Relaxed structures from a DFT study of these cases:
- a layer of atomic N on the W(110) surface; 10.5 N atoms/nm²
- subsurface interstitial N under the W(110) surface
- inward diffusion of N at the W(110) surface
- outward diffusion of N at the W(110) surface
- the transition state for diffusion of N into the W(110) surface

They can include metastable forms, forms that only their symmetry keeps from distorting, and reference structures, such as a clean host or a free molecule. Many lattices were held, and may come from another functional. Learned potentials proposed many of the starting structures, and made any amorphous part.

A slab (6 N and 48 W atoms), relaxed in rev-vdW-DF2 with the first 16 atoms held:
54
Lattice="7.7703 0 0 -2.5901 7.3259 0 0 0 24.7" pbc="T T F"
W 0 0 5.5
W 2.59 0.916 5.5
W 5.18 1.831 5.5
W 0 2.747 5.5
W 2.59 3.663 5.5
W 5.18 4.579 5.5
W 0 5.494 5.5
W 2.59 6.41 5.5
W 3.885 0 7.743
W 6.475 0.916 7.743
W 1.295 1.831 7.743
W 3.885 2.747 7.743
W -1.295 3.663 7.743
W 1.295 4.579 7.743
W 3.885 5.494 7.743
W -1.295 6.41 7.743
W 0.001 0 9.991
W 2.589 0.913 9.993
W 5.181 1.833 9.991
W 0.001 2.748 9.994
W 2.59 3.664 9.991
W 5.181 4.58 9.994
W -0.002 5.492 9.995
W 2.588 6.408 9.993
W 3.886 0.001 12.22
W 6.467 0.92 12.227
W 1.292 1.835 12.225
W 3.892 2.741 12.227
W 6.47 3.655 12.24
W 1.294 4.575 12.228
W 3.889 5.492 12.225
W -1.298 6.408 12.228
W 0 5.494 14.442
W 7.736 0.013 14.463
W 2.567 0.893 14.468
W 5.164 1.809 14.497
W -0.013 2.76 14.506
W 2.613 3.635 14.463
W 5.197 4.57 14.506
W 2.577 6.38 14.468
W 1.332 1.792 16.693
W 3.836 5.516 16.693
W 6.447 0.983 16.816
W 3.958 2.743 16.816
W -1.207 3.787 16.754
W 1.437 4.403 16.76
W -1.508 6.485 16.76
W 1.209 7.204 16.774
N -0.079 5.382 17.59
N 2.913 1.318 17.811
N 2.862 6.849 17.811
N 0.286 0.491 17.906
N 5.633 2.472 17.865
N 2.958 4.096 17.906

A slab (6 N and 48 W atoms), relaxed in rev-vdW-DF2 with the first 16 atoms held:
54
Lattice="7.7703 0 0 -2.5901 7.3259 0 0 0 24.7" pbc="T T F"
W 0 0 5.5
W 2.59 0.916 5.5
W 5.18 1.831 5.5
W 0 2.747 5.5
W 2.59 3.663 5.5
W 5.18 4.579 5.5
W 0 5.494 5.5
W 2.59 6.41 5.5
W 3.885 0 7.743
W 6.475 0.916 7.743
W 1.295 1.831 7.743
W 3.885 2.747 7.743
W -1.295 3.663 7.743
W 1.295 4.579 7.743
W 3.885 5.494 7.743
W -1.295 6.41 7.743
W 2.588 0.917 9.991
W 5.179 1.832 9.989
W 0 2.748 9.997
W 2.589 3.666 9.993
W 5.179 4.577 9.988
W 0.002 5.495 9.992
W 2.59 6.41 9.995
W 5.18 7.324 9.993
W 6.474 0.922 12.219
W 1.293 1.835 12.225
W 3.88 2.749 12.234
W -1.288 3.663 12.222
W 1.296 4.574 12.235
W 3.877 5.496 12.231
W -1.292 6.4 12.221
W 1.295 7.32 12.235
W 2.587 6.411 14.442
W 5.157 7.323 14.449
W 2.56 0.898 14.467
W 5.164 1.835 14.462
W -0.003 2.732 14.459
W 2.585 3.672 14.515
W 5.203 4.582 14.48
W 0.038 5.468 14.519
W 6.4 0.807 16.623
W 3.879 2.744 16.65
W -1.28 6.392 16.745
W 3.703 0.159 16.807
W 1.231 1.828 16.786
W -1.194 3.535 16.822
W 1.417 4.764 16.84
W 4.14 5.289 16.821
N 2.678 6.42 17.387
N 0.127 0.257 17.79
N 0.444 3.322 17.831
N 2.877 1.555 17.911
N 4.995 3.88 17.92
N 0.172 5.989 17.926

A slab (6 N and 48 W atoms), relaxed in rev-vdW-DF2 with the first 16 atoms held:
54
Lattice="7.7703 0 0 -2.5901 7.3259 0 0 0 24.7" pbc="T T F"
W 0 0 5.5
W 2.59 0.916 5.5
W 5.18 1.831 5.5
W 0 2.747 5.5
W 2.59 3.663 5.5
W 5.18 4.579 5.5
W 0 5.494 5.5
W 2.59 6.41 5.5
W 3.885 0 7.743
W 6.475 0.916 7.743
W 1.295 1.831 7.743
W 3.885 2.747 7.743
W -1.295 3.663 7.743
W 1.295 4.579 7.743
W 3.885 5.494 7.743
W -1.295 6.41 7.743
W 7.768 0.002 9.989
W 2.593 0.918 9.994
W 5.185 1.832 9.991
W 0 2.749 9.995
W 2.592 3.661 9.987
W 5.181 4.579 9.991
W -0.004 5.492 9.993
W 2.589 6.408 9.998
W 3.888 0.004 12.22
W 6.475 0.922 12.234
W 1.288 1.827 12.222
W 3.895 2.74 12.231
W 6.473 3.652 12.243
W 1.296 4.571 12.226
W 3.891 5.496 12.214
W -1.302 6.412 12.22
W 2.628 3.631 14.411
W 0.002 5.498 14.423
W 7.731 0.014 14.485
W 2.583 0.892 14.477
W -0.02 2.733 14.527
W 5.198 4.591 14.492
W 2.588 6.401 14.454
W 5.162 1.811 14.55
W 1.303 4.451 16.526
W 3.933 2.787 16.732
W 3.735 5.54 16.678
W 1.587 1.659 16.802
N 0.058 2.811 16.75
W -1.525 6.513 16.767
W 1.259 7.141 16.811
W 6.311 3.981 16.884
W 6.487 1.09 16.978
N -0.038 5.458 17.63
N 3.117 1.34 17.92
N 5.504 2.545 17.948
N 2.95 6.9 17.859
N 0.343 0.451 18.01

A slab (6 N and 48 W atoms), relaxed in rev-vdW-DF2 with the first 16 atoms held:
54
Lattice="7.7703 0 0 -2.5901 7.3259 0 0 0 24.7" pbc="T T F"
W 0 0 5.5
W 2.59 0.916 5.5
W 5.18 1.831 5.5
W 0 2.747 5.5
W 2.59 3.663 5.5
W 5.18 4.579 5.5
W 0 5.494 5.5
W 2.59 6.41 5.5
W 3.885 0 7.743
W 6.475 0.916 7.743
W 1.295 1.831 7.743
W 3.885 2.747 7.743
W -1.295 3.663 7.743
W 1.295 4.579 7.743
W 3.885 5.494 7.743
W -1.295 6.41 7.743
W 2.59 0.915 9.987
W 5.184 1.83 9.994
W -0.001 2.747 9.988
W 2.591 3.663 9.995
W 5.184 4.578 9.991
W -0.003 5.492 9.993
W 2.591 6.408 9.986
W 5.18 7.323 9.997
W 6.476 0.9 12.234
W 1.27 1.83 12.225
W 3.886 2.751 12.208
W 6.478 3.654 12.249
W 1.289 4.571 12.23
W 3.893 5.491 12.234
W -1.297 6.407 12.233
W 1.292 7.317 12.219
W 2.597 1.006 14.374
W 2.592 6.388 14.449
W 5.171 1.781 14.499
W -0.038 2.724 14.513
W 2.558 3.665 14.461
W 5.168 4.498 14.453
W -0.009 5.463 14.541
W 5.201 7.259 14.578
N -0.766 7 15.753
W 3.876 5.426 16.638
W 3.855 2.72 16.709
W 1.145 7.242 16.713
W 1.187 1.896 16.762
W 6.445 3.733 16.808
W 1.301 4.482 16.809
W 6.312 0.903 16.863
W -1.666 6.486 17.416
N 2.479 6.262 17.741
N 2.84 1.319 17.777
N 5.45 2.415 17.852
N -0.342 5.087 17.887
N 0.11 0.734 18.128

A slab (6 N and 48 W atoms), relaxed in rev-vdW-DF2 with the first 16 atoms held:
54
Lattice="7.7703 0 0 -2.5901 7.3259 0 0 0 24.7" pbc="T T F"
W 0 0 5.5
W 2.59 0.916 5.5
W 5.18 1.831 5.5
W 0 2.747 5.5
W 2.59 3.663 5.5
W 5.18 4.579 5.5
W 0 5.494 5.5
W 2.59 6.41 5.5
W 3.885 0 7.743
W 6.475 0.916 7.743
W 1.295 1.831 7.743
W 3.885 2.747 7.743
W -1.295 3.663 7.743
W 1.295 4.579 7.743
W 3.885 5.494 7.743
W -1.295 6.41 7.743
W 2.586 0.927 10.006
W 5.169 1.845 9.97
W 0.006 2.756 9.999
W 2.591 3.669 10.008
W 5.192 4.578 10.003
W 0.004 5.496 10.012
W 2.569 6.382 9.967
W -2.575 7.317 9.966
W 6.386 0.786 12.039
W 3.872 0.033 12.244
W 3.9 2.762 12.25
W 3.929 5.486 12.243
W -1.284 6.435 12.241
W 1.294 1.874 12.282
W -1.252 3.672 12.3
W 1.331 4.62 12.277
N -0.605 1.915 13.443
W 0.015 0.127 14.505
W 5.255 1.879 14.548
W 2.727 3.739 14.521
W 0.073 5.646 14.516
W 2.645 6.473 14.503
W 2.631 1.027 14.567
W 5.304 4.675 14.551
W 0.151 3.058 14.844
W 3.988 5.625 16.715
W 4.126 2.891 16.802
W 1.606 4.657 16.771
W -1.4 6.664 16.796
W 3.882 0.058 16.854
W 6.517 1.096 16.919
W 1.505 2.012 16.898
W -1.048 4.02 16.955
N 0.098 5.623 17.688
N 3.118 1.545 17.934
N 5.747 2.624 17.927
N 2.925 6.774 17.874
N 0.398 0.653 17.974

A slab (6 N and 48 W atoms), relaxed in rev-vdW-DF2 with the first 16 atoms held:
54
Lattice="7.7703 0 0 -2.5901 7.3259 0 0 0 24.7" pbc="T T F"
W 0 0 5.5
W 2.59 0.916 5.5
W 5.18 1.831 5.5
W 0 2.747 5.5
W 2.59 3.663 5.5
W 5.18 4.579 5.5
W 0 5.494 5.5
W 2.59 6.41 5.5
W 3.885 0 7.743
W 6.475 0.916 7.743
W 1.295 1.831 7.743
W 3.885 2.747 7.743
W -1.295 3.663 7.743
W 1.295 4.579 7.743
W 3.885 5.494 7.743
W -1.295 6.41 7.743
W 2.593 0.914 9.991
W 5.174 1.839 9.982
W 0.004 2.746 9.994
W 2.593 3.662 9.996
W 5.182 4.577 9.989
W 0.008 5.486 9.992
W 2.592 6.408 9.996
W -2.581 7.319 9.97
W 3.859 0.004 12.223
W 6.473 0.916 12.188
W 1.3 1.84 12.225
W 3.883 2.744 12.25
W 6.465 3.678 12.246
W 1.293 4.576 12.239
W 3.888 5.476 12.222
W -1.296 6.408 12.215
N 6.41 0.939 14.186
W 2.553 0.896 14.531
W -0.062 2.687 14.529
W 2.579 3.663 14.469
W 5.21 4.575 14.54
W 0.065 5.465 14.483
W 2.615 6.444 14.477
W -2.404 7.167 14.524
W 4.902 1.97 14.768
W 1.319 4.532 16.627
W 3.778 5.586 16.727
W 1.305 1.868 16.777
W -1.212 3.802 16.784
W -1.448 6.462 16.874
W 1.17 7.296 16.877
W 3.911 2.894 16.969
W 6.386 1.094 17.127
N -0.014 5.419 17.793
N 2.898 1.447 17.901
N 2.83 6.772 17.922
N 0.291 0.478 17.977
N 5.565 2.569 18.063

A slab (6 N and 48 W atoms), relaxed in rev-vdW-DF2 with the first 16 atoms held:
54
Lattice="7.7703 0 0 -2.5901 7.3259 0 0 0 24.7" pbc="T T F"
W 0 0 5.5
W 2.59 0.916 5.5
W 5.18 1.831 5.5
W 0 2.747 5.5
W 2.59 3.663 5.5
W 5.18 4.579 5.5
W 0 5.494 5.5
W 2.59 6.41 5.5
W 3.885 0 7.743
W 6.475 0.916 7.743
W 1.295 1.831 7.743
W 3.885 2.747 7.743
W -1.295 3.663 7.743
W 1.295 4.579 7.743
W 3.885 5.494 7.743
W -1.295 6.41 7.743
W 7.74 0.023 9.964
W 2.583 0.915 9.997
W 5.179 1.833 9.996
W 0.001 2.751 9.995
W 2.621 3.642 9.961
W 5.179 4.584 9.995
W -0.005 5.492 10.02
W 2.585 6.405 9.995
W 6.407 0.954 12.248
W 1.569 4.395 12.232
W 3.893 5.488 12.246
W -1.56 6.605 12.244
W 1.286 1.835 12.252
W 3.946 2.698 12.258
W -1.272 3.68 12.278
N -0.009 5.481 12.32
W 1.275 7.297 12.252
W 7.705 0.027 14.539
W 2.55 0.9 14.538
W 2.645 3.612 14.506
W 5.202 4.582 14.532
W 0.005 5.492 14.455
W 2.587 6.392 14.517
W 5.151 1.81 14.564
W -0.016 2.735 14.55
W 1.393 4.483 16.664
W 3.808 5.503 16.734
W 1.35 1.858 16.799
W 3.983 2.768 16.804
W -1.18 3.812 16.772
W -1.511 6.491 16.809
W 1.173 7.23 16.836
W 6.415 0.996 16.914
N -0.031 5.449 17.668
N 2.956 1.41 17.877
N 5.618 2.514 17.909
N 2.835 6.724 17.88
N 0.281 0.502 17.952

A slab (6 N and 48 W atoms), relaxed in rev-vdW-DF2 with the first 16 atoms held:
54
Lattice="7.7703 0 0 -2.5901 7.3259 0 0 0 24.7" pbc="T T F"
W 0 0 5.5
W 2.59 0.916 5.5
W 5.18 1.831 5.5
W 0 2.747 5.5
W 2.59 3.663 5.5
W 5.18 4.579 5.5
W 0 5.494 5.5
W 2.59 6.41 5.5
W 3.885 0 7.743
W 6.475 0.916 7.743
W 1.295 1.831 7.743
W 3.885 2.747 7.743
W -1.295 3.663 7.743
W 1.295 4.579 7.743
W 3.885 5.494 7.743
W -1.295 6.41 7.743
W 7.766 0.002 9.992
W 2.588 0.916 9.995
W 5.184 1.832 9.994
W 0.027 2.732 9.972
W 2.591 3.667 9.989
W 5.177 4.58 10.024
W -0.001 5.489 9.994
W 2.559 6.43 9.966
W 3.822 0.041 12.249
W 6.466 0.91 12.247
W 1.35 1.789 12.249
W 3.623 5.68 12.241
W -1.315 6.381 12.246
W 3.913 2.77 12.252
W -1.023 3.462 12.268
W 1.299 4.574 12.255
N 5.185 4.572 12.286
W 7.726 0.007 14.507
W 2.555 0.894 14.531
W 2.614 3.636 14.486
W 5.213 4.576 14.49
W 0.018 5.481 14.498
W 2.559 6.411 14.538
W 5.155 1.807 14.56
W 0.003 2.716 14.58
W 1.408 4.492 16.691
W 3.84 5.473 16.708
W 1.346 1.861 16.797
W 3.982 2.757 16.773
W -1.174 3.8 16.797
W -1.513 6.485 16.784
W 6.407 0.948 16.893
W 1.157 7.244 16.854
N -0.073 5.417 17.682
N 0.285 0.491 17.939
N 2.945 1.417 17.883
N 5.618 2.481 17.883
N 2.793 6.632 17.862

A slab (6 N and 48 W atoms), relaxed in rev-vdW-DF2 with the first 16 atoms held:
54
Lattice="7.7703 0 0 -2.5901 7.3259 0 0 0 24.7" pbc="T T F"
W 0 0 5.5
W 2.59 0.916 5.5
W 5.18 1.831 5.5
W 0 2.747 5.5
W 2.59 3.663 5.5
W 5.18 4.579 5.5
W 0 5.494 5.5
W 2.59 6.41 5.5
W 3.885 0 7.743
W 6.475 0.916 7.743
W 1.295 1.831 7.743
W 3.885 2.747 7.743
W -1.295 3.663 7.743
W 1.295 4.579 7.743
W 3.885 5.494 7.743
W -1.295 6.41 7.743
W 2.589 0.914 9.993
W 5.182 1.831 9.986
W 0.004 2.75 9.995
W 2.588 3.664 9.986
W 5.182 4.58 9.994
W 0.002 5.497 9.991
W 2.587 6.408 9.992
W -2.587 7.324 9.987
W 6.474 0.906 12.209
W 1.293 1.819 12.234
W 3.871 2.745 12.22
W -1.286 3.668 12.216
W 1.292 4.574 12.247
W 3.883 5.489 12.223
W -1.29 6.414 12.242
W 1.291 7.324 12.236
W 5.214 1.898 14.379
W -0.012 2.721 14.511
W 2.588 3.613 14.455
W 5.185 4.567 14.478
W -0.021 5.433 14.487
W 2.546 6.377 14.513
W 5.127 7.324 14.452
W 2.571 0.842 14.597
N 4.394 0.62 15.758
W 3.864 2.672 16.714
W 1.367 4.47 16.69
W 3.818 5.287 16.69
W 6.328 0.821 16.788
W 1.178 1.827 16.781
W -1.25 3.711 16.811
W -1.635 6.423 16.768
W 0.819 7.127 17.27
N -0.247 5.287 17.718
N 5.535 2.355 17.808
N 2.527 6.244 17.801
N 0.102 0.429 17.918
N 2.759 1.442 18.013

A slab (6 N and 48 W atoms), relaxed in rev-vdW-DF2 with the first 16 atoms held:
54
Lattice="7.7703 0 0 -2.5901 7.3259 0 0 0 24.7" pbc="T T F"
W 0 0 5.5
W 2.59 0.916 5.5
W 5.18 1.831 5.5
W 0 2.747 5.5
W 2.59 3.663 5.5
W 5.18 4.579 5.5
W 0 5.494 5.5
W 2.59 6.41 5.5
W 3.885 0 7.743
W 6.475 0.916 7.743
W 1.295 1.831 7.743
W 3.885 2.747 7.743
W -1.295 3.663 7.743
W 1.295 4.579 7.743
W 3.885 5.494 7.743
W -1.295 6.41 7.743
W 2.594 0.913 9.988
W 5.18 1.829 9.992
W 0.001 2.747 9.989
W 2.592 3.663 9.993
W 5.177 4.579 9.988
W -0.002 5.493 9.99
W 2.592 6.412 9.993
W 5.179 7.323 9.996
W 6.474 0.91 12.243
W 1.296 1.825 12.212
W 3.891 2.733 12.242
W 6.463 3.668 12.227
W 1.306 4.584 12.209
W 3.889 5.494 12.232
W -1.304 6.414 12.233
W 1.289 7.319 12.231
W 0.055 2.834 14.368
W 2.52 0.917 14.486
W 2.606 3.636 14.459
W 5.213 4.545 14.487
W -0.003 5.51 14.503
W 2.565 6.352 14.451
W 5.12 7.311 14.525
W 5.135 1.755 14.569
N 6.965 1.597 15.747
W 3.836 5.371 16.619
W 1.219 1.79 16.748
W 6.464 3.462 16.733
W 1.252 4.558 16.742
W 3.686 0.011 16.758
W 3.814 2.758 16.783
W -1.411 6.251 16.897
W 6.284 0.688 17.348
N -0.442 4.839 17.848
N 2.459 6.251 17.774
N 2.777 1.366 17.851
N 0.294 0.293 18.007
N 5.385 2.304 18.004

A slab (6 N and 48 W atoms), relaxed in rev-vdW-DF2 with the first 16 atoms held:
54
Lattice="7.7703 0 0 -2.5901 7.3259 0 0 0 24.7" pbc="T T F"
W 0 0 5.5
W 2.59 0.916 5.5
W 5.18 1.831 5.5
W 0 2.747 5.5
W 2.59 3.663 5.5
W 5.18 4.579 5.5
W 0 5.494 5.5
W 2.59 6.41 5.5
W 3.885 0 7.743
W 6.475 0.916 7.743
W 1.295 1.831 7.743
W 3.885 2.747 7.743
W -1.295 3.663 7.743
W 1.295 4.579 7.743
W 3.885 5.494 7.743
W -1.295 6.41 7.743
W 0.002 0.001 9.997
W 2.587 0.915 9.992
W 5.182 1.83 9.991
W 0.004 2.747 9.986
W 2.588 3.664 9.995
W 5.182 4.58 9.988
W -0.002 5.497 9.991
W 2.587 6.413 9.989
W 3.886 0.003 12.227
W 6.488 0.914 12.238
W 1.283 1.836 12.241
W 3.875 2.738 12.206
W -1.279 3.652 12.222
W 1.291 4.585 12.24
W 3.884 5.503 12.215
W -1.289 6.421 12.239
W 5.144 4.474 14.332
W 2.623 6.419 14.449
W 2.592 0.995 14.453
W 5.181 1.8 14.499
W -0.023 2.771 14.529
W 2.565 3.7 14.468
W 0.048 0.023 14.57
W 0.027 5.565 14.559
N -1.742 5.665 15.73
W 3.982 5.539 16.633
W 3.813 0.067 16.716
W 3.956 2.838 16.719
W 1.313 1.944 16.753
W -1.237 3.85 16.759
W 1.41 4.645 16.814
W 6.46 1.016 16.903
W -1.374 6.637 17.421
N 2.583 6.323 17.721
N 2.95 1.442 17.813
N 5.581 2.534 17.853
N -0.199 5.107 17.967
N 0.23 0.768 18.158

A slab (6 N and 48 W atoms), relaxed in rev-vdW-DF2 with the first 16 atoms held:
54
Lattice="7.7703 0 0 -2.5901 7.3259 0 0 0 24.7" pbc="T T F"
W 0 0 5.5
W 2.59 0.916 5.5
W 5.18 1.831 5.5
W 0 2.747 5.5
W 2.59 3.663 5.5
W 5.18 4.579 5.5
W 0 5.494 5.5
W 2.59 6.41 5.5
W 3.885 0 7.743
W 6.475 0.916 7.743
W 1.295 1.831 7.743
W 3.885 2.747 7.743
W -1.295 3.663 7.743
W 1.295 4.579 7.743
W 3.885 5.494 7.743
W -1.295 6.41 7.743
W 2.592 0.92 9.997
W 5.182 1.835 9.992
W -0.001 2.747 9.99
W 2.592 3.664 9.991
W 5.179 4.576 9.996
W -0.003 5.492 9.99
W 2.588 6.409 9.991
W 5.179 7.324 9.992
W 3.879 0.001 12.217
W 6.464 0.911 12.219
W 1.295 1.83 12.215
W 6.472 3.666 12.242
W 1.298 4.578 12.221
W 3.893 5.493 12.228
W -1.295 6.412 12.227
W 3.889 2.752 12.251
W -0.011 2.724 14.444
W -2.587 7.316 14.442
W 2.573 0.914 14.485
W 5.144 1.832 14.496
W 2.584 3.672 14.451
W 5.193 4.597 14.542
W 0.026 5.498 14.472
W 2.584 6.429 14.478
W 1.343 1.825 16.681
W 1.236 4.563 16.681
W 6.618 0.854 16.76
W 3.899 2.926 16.755
W -1.144 3.426 16.766
W 3.502 5.682 16.783
W -1.255 6.294 16.784
W 3.775 0.131 16.874
N 5.083 4.635 16.872
N 0.393 0.321 17.832
N 2.92 1.581 17.845
N 5.527 2.118 17.791
N -0.347 4.866 17.846
N 2.027 6.066 17.959

A slab (6 N and 48 W atoms), relaxed in rev-vdW-DF2 with the first 16 atoms held:
54
Lattice="7.7703 0 0 -2.5901 7.3259 0 0 0 24.7" pbc="T T F"
W 0 0 5.5
W 2.59 0.916 5.5
W 5.18 1.831 5.5
W 0 2.747 5.5
W 2.59 3.663 5.5
W 5.18 4.579 5.5
W 0 5.494 5.5
W 2.59 6.41 5.5
W 3.885 0 7.743
W 6.475 0.916 7.743
W 1.295 1.831 7.743
W 3.885 2.747 7.743
W -1.295 3.663 7.743
W 1.295 4.579 7.743
W 3.885 5.494 7.743
W -1.295 6.41 7.743
W 7.768 0.001 9.989
W 2.588 0.915 9.995
W 5.181 1.834 9.995
W 0 2.749 9.991
W 2.592 3.662 9.988
W 5.18 4.578 9.994
W -0.003 5.492 9.995
W 2.589 6.41 9.992
W 3.881 0.003 12.219
W 6.469 0.921 12.225
W 1.292 1.83 12.219
W 3.891 2.738 12.235
W 1.297 4.57 12.222
W 3.891 5.49 12.216
W -1.298 6.408 12.23
W 6.473 3.656 12.25
W 2.642 3.638 14.445
W 2.555 6.432 14.424
W 2.564 0.89 14.473
W 0.002 2.724 14.498
W 5.214 4.57 14.491
W -0.008 5.472 14.459
W 5.148 7.319 14.464
W 5.151 1.847 14.563
W 1.43 4.467 16.604
W 1.452 1.831 16.729
W 3.667 5.636 16.679
W 6.48 0.98 16.839
W -1.005 3.724 16.846
W -1.52 6.413 16.775
W 1.134 7.248 16.775
W 4.111 2.934 16.931
N 5.097 4.719 17.6
N 0.058 5.461 17.628
N 3.076 1.494 17.806
N 0.363 0.533 17.871
N 2.774 6.873 17.865
N 5.783 2.373 17.958

A slab (6 N and 48 W atoms), relaxed in rev-vdW-DF2 with the first 16 atoms held:
54
Lattice="7.7703 0 0 -2.5901 7.3259 0 0 0 24.7" pbc="T T F"
W 0 0 5.5
W 2.59 0.916 5.5
W 5.18 1.831 5.5
W 0 2.747 5.5
W 2.59 3.663 5.5
W 5.18 4.579 5.5
W 0 5.494 5.5
W 2.59 6.41 5.5
W 3.885 0 7.743
W 6.475 0.916 7.743
W 1.295 1.831 7.743
W 3.885 2.747 7.743
W -1.295 3.663 7.743
W 1.295 4.579 7.743
W 3.885 5.494 7.743
W -1.295 6.41 7.743
W 7.759 -0.001 10
W 2.59 0.911 10.012
W 5.18 1.826 9.993
W 0.013 2.737 9.974
W 2.595 3.652 9.997
W 5.166 4.586 9.973
W 0.016 5.519 9.964
W 2.584 6.408 10.012
W -1.204 3.786 12.065
W 1.272 1.812 12.242
W 1.317 4.539 12.243
W 3.875 5.467 12.241
W -1.339 6.417 12.245
W 6.427 0.897 12.284
W 3.89 2.697 12.29
W 1.256 7.276 12.261
N 5.751 2.641 13.443
W -0.111 2.659 14.532
W 2.553 3.511 14.512
W 5.17 4.462 14.529
W -0.048 5.406 14.478
W 2.526 6.246 14.525
W 5.049 7.228 14.544
W 2.437 0.787 14.562
W 4.934 1.516 14.823
W 1.259 4.386 16.656
W 3.721 5.38 16.743
W 1.221 1.741 16.805
W -1.283 3.658 16.809
W -1.568 6.335 16.807
W 3.87 2.676 16.904
W 1.065 7.112 16.932
W 6.332 0.886 17.06
N -0.135 5.281 17.753
N 2.827 1.299 17.918
N 2.746 6.588 17.914
N 0.247 0.317 17.982
N 5.516 2.401 18.019

A slab (6 N and 48 W atoms), relaxed in rev-vdW-DF2 with the first 16 atoms held:
54
Lattice="7.7703 0 0 -2.5901 7.3259 0 0 0 24.7" pbc="T T F"
W 0 0 5.5
W 2.59 0.916 5.5
W 5.18 1.831 5.5
W 0 2.747 5.5
W 2.59 3.663 5.5
W 5.18 4.579 5.5
W 0 5.494 5.5
W 2.59 6.41 5.5
W 3.885 0 7.743
W 6.475 0.916 7.743
W 1.295 1.831 7.743
W 3.885 2.747 7.743
W -1.295 3.663 7.743
W 1.295 4.579 7.743
W 3.885 5.494 7.743
W -1.295 6.41 7.743
W 7.769 0 9.982
W 2.6 0.909 9.987
W 5.185 1.834 9.999
W -0.003 2.75 9.999
W 2.591 3.662 9.98
W 5.183 4.576 9.999
W -0.005 5.491 9.994
W 2.58 6.415 9.988
W 6.473 0.914 12.235
W 1.319 1.81 12.192
W 3.89 2.744 12.237
W 1.305 4.566 12.225
W 3.858 5.517 12.194
W -1.305 6.413 12.224
W 1.29 7.323 12.226
W 6.474 3.655 12.261
W -0.006 5.476 14.445
W 7.728 0.013 14.494
W 2.626 0.849 14.535
W 0.278 2.555 14.493
W 2.624 3.635 14.455
N 6.466 3.631 14.528
W 4.93 4.781 14.491
W 2.521 6.44 14.53
W 5.164 1.834 14.555
W -1.238 3.73 16.622
W 1.302 4.46 16.649
W 1.38 1.808 16.817
W 3.969 2.768 16.826
W 3.712 5.521 16.776
W -1.501 6.414 16.817
W 1.167 7.215 16.863
W 6.42 1.006 16.956
N -0.074 5.367 17.731
N 0.301 0.456 17.938
N 2.984 1.42 17.911
N 5.61 2.525 17.932
N 2.833 6.807 17.934

A slab (6 N and 48 W atoms), relaxed in rev-vdW-DF2 with the first 16 atoms held:
54
Lattice="7.7703 0 0 -2.5901 7.3259 0 0 0 24.7" pbc="T T F"
W 0 0 5.5
W 2.59 0.916 5.5
W 5.18 1.831 5.5
W 0 2.747 5.5
W 2.59 3.663 5.5
W 5.18 4.579 5.5
W 0 5.494 5.5
W 2.59 6.41 5.5
W 3.885 0 7.743
W 6.475 0.916 7.743
W 1.295 1.831 7.743
W 3.885 2.747 7.743
W -1.295 3.663 7.743
W 1.295 4.579 7.743
W 3.885 5.494 7.743
W -1.295 6.41 7.743
W 2.579 0.916 10.003
W 5.181 1.826 10.011
W -0.001 2.743 9.998
W 2.602 3.653 9.969
W 5.185 4.569 10.003
W -0.015 5.499 9.971
W 2.605 6.434 9.967
W 5.176 7.325 10.009
W 1.383 4.706 12.063
W 3.844 0.006 12.246
W 3.872 2.725 12.245
W 3.905 5.461 12.238
W -1.311 6.385 12.242
W 6.435 0.866 12.265
W 1.252 1.814 12.279
W 6.47 3.607 12.296
N 0.587 3.544 13.434
W 2.524 3.55 14.481
W 5.147 4.464 14.548
W -0.023 5.379 14.492
W 2.527 6.316 14.501
W 5.086 7.195 14.525
W 2.462 0.787 14.573
W 5.027 1.698 14.575
W -0.26 2.48 14.842
W 1.341 4.375 16.731
W 3.767 5.361 16.706
W 3.871 2.65 16.807
W -1.592 6.389 16.833
W 1.297 1.75 16.881
W -1.283 3.738 16.907
W 1.081 7.106 16.856
W 6.292 0.832 16.968
N -0.124 5.337 17.715
N 2.904 1.256 17.932
N 5.515 2.365 17.926
N 2.722 6.487 17.886
N 0.18 0.386 17.982

A slab (6 N and 48 W atoms), relaxed in rev-vdW-DF2 with the first 16 atoms held:
54
Lattice="7.7703 0 0 -2.5901 7.3259 0 0 0 24.7" pbc="T T F"
W 0 0 5.5
W 2.59 0.916 5.5
W 5.18 1.831 5.5
W 0 2.747 5.5
W 2.59 3.663 5.5
W 5.18 4.579 5.5
W 0 5.494 5.5
W 2.59 6.41 5.5
W 3.885 0 7.743
W 6.475 0.916 7.743
W 1.295 1.831 7.743
W 3.885 2.747 7.743
W -1.295 3.663 7.743
W 1.295 4.579 7.743
W 3.885 5.494 7.743
W -1.295 6.41 7.743
W 7.761 0.006 9.982
W 2.59 0.913 9.984
W 5.191 1.827 9.983
W 0.003 2.751 9.999
W 2.587 3.665 9.99
W 5.181 4.581 9.983
W 0 5.491 9.996
W 2.584 6.405 10
W 3.881 0.002 12.224
W 6.468 0.913 12.229
W 1.292 1.826 12.226
W 3.92 2.723 12.192
W 6.47 3.658 12.241
W 3.89 5.491 12.223
W -1.322 6.429 12.207
W 1.296 4.568 12.264
W 2.904 3.467 14.446
N 1.27 4.514 14.441
W 7.668 0.045 14.529
W 2.545 0.926 14.514
W -0.019 2.763 14.516
W 5.21 4.583 14.511
W -0.26 5.716 14.482
W 2.555 6.38 14.471
W 5.214 1.764 14.563
W 1.342 4.464 16.526
W 3.787 5.49 16.713
W 1.329 1.857 16.792
W 3.964 2.763 16.823
W -1.222 3.81 16.803
W 1.142 7.227 16.846
W 6.395 0.982 16.91
W -1.573 6.499 16.857
N -0.031 5.416 17.617
N 2.929 1.398 17.877
N 5.613 2.51 17.929
N 2.808 6.711 17.857
N 0.269 0.553 17.981
